DFT results

Within HSE06, a (001)-oriented tetragonal Al4GaCuSe8 surface (space group P-42m) (top layer half a plane of Cu, then 2 Se, from the bulk band edges) is found to have a conduction band minimum below the vacuum level of 3.81 eV.

Within r2SCAN+rVV10, a (010)-oriented orthorhombic SnGa2Se4 surface (space group Cccm) (top layer half a plane of Sn, then Se, from the bulk band edges) is found to have a conduction band minimum below the vacuum level of 3.60 eV.

Within HSE06, a (1-11)-oriented triclinic W2ScCuO8 surface (space group P-1) (top layer O, then O and O, from the bulk band edges) is found to have a conduction band minimum below the vacuum level of 4.49 eV.

Within r2SCAN+U, a (110)-oriented monoclinic FeMgSi2O6 surface (space group C2/c) (top layer O, then Fe, from the bulk band edges) is found to have a conduction band minimum below the vacuum level of 2.88 eV.

a (310)-oriented orthorhombic Cd2MgS3 surface (space group Cmc21) (top layer Cd2MgS3, then Cd2MgS3, from the bulk band edges) was studied in r²SCAN, where its conduction band minimum below the vacuum level equals 4.18 eV.

Within HSE06, a (001)-oriented monoclinic TaLaBa2O6 surface (space group P21/c) (top layer 2 O, then LaTa, from the bulk band edges) is found to have a conduction band minimum below the vacuum level of 0.78 eV.

Within r2SCAN+U+rVV10, the (01-15) face of rhombohedral chromium(III) bromide (CrBr3) (space group R-3) (top layer Br, then Br, from the bulk band edges) is found to have a conduction band minimum below the vacuum level of 5.00 eV.

Within r2SCAN+U+rVV10, a (001)-oriented monoclinic WRb2Br6 surface (space group C2/m) (top layer RbBr3, then W, from the bulk band edges) is found to have a conduction band minimum below the vacuum level of 4.57 eV.

Within r2SCAN+rVV10, the (101) face of tetragonal germanium ditelluride (GeTe2) (space group I-42d) (top layer half a plane of Te, then Te and Ge, from the bulk band edges) is found to have a conduction band minimum below the vacuum level of 4.50 eV.

Within HSE06, the (101) surface of Zn2SnSiP4 (space group I-4) (ending in P over Zn, from the bulk band edges) is found to have a conduction band minimum below the vacuum level of 3.60 eV.

a (100)-oriented pyrite-type GeN2 surface (top layer N, then Ge, from the bulk band edges) was studied in HSE06, where its conduction band minimum below the vacuum level equals 2.25 eV.

Experiment gives SiC (4H, P63mc) an electron affinity of 3.7 eV. Within r²SCAN, a (10-11)-oriented 14H-carborundum surface (space group P3m1) (top layer SiC (out of Si3C3), then Si, C (out of SiC), Si (out of SiC), C, Si2C2 (out of Si3C3), Si, SiC, C, Si, C, SiC2 (out of Si2C2) and Si3C3, from the bulk band edges) is found to have a conduction band minimum below the vacuum level of 3.51 eV.

a (110)-oriented cubic Zn4RhSc surface (space group F-43m) (top layer 2 Zn, then ScRhZn2, from the bulk band edges) was studied in r²SCAN, where its conduction band minimum below the vacuum level equals 3.30 eV.

a (001)-oriented tetragonal ordered BeTe0.75Se0.25 surface (space group P-4m2) (top layer half a plane of Be, then Te, Be, Te, Be and Se, from the bulk band edges) was studied in HSE06, where its conduction band minimum below the vacuum level equals 2.84 eV.

Within r2SCAN+rVV10, a (010)-oriented orthorhombic Cd2HgTe2Se surface (space group Cmc21) (top layer HgTe2Se, then 2 Cd, from the bulk band edges) is found to have a conduction band minimum below the vacuum level of 4.93 eV.

Within HSE06, a (100)-oriented tetragonal AgYTe2 surface (space group P-421m) (top layer Te, then YAg, from the bulk band edges) is found to have a conduction band minimum below the vacuum level of 4.42 eV.